Computed values

Sb_1 on Au(100); r2SCAN+rVV10; adatom–Au bond length (shortest) at the most stable site 2.70 Å; adatom z coordinate at its ground-state site, with the clean surface's topmost atom at z = 0 1.65 Å; Bader charge at the lowest-energy site 0.55 e; absolute Hirshfeld spin moment of the adatom at its most stable site 0.00 Bohr magnetons